Computed values

monoclinic Sc3Zr2Co2 (space group C2/m), (001)-oriented surface, 14.9 Å thick | DFT (r2SCAN) | electronic DOS in a window of about ±0.2 eV centered on the Fermi energy 1.244 states/eV per atom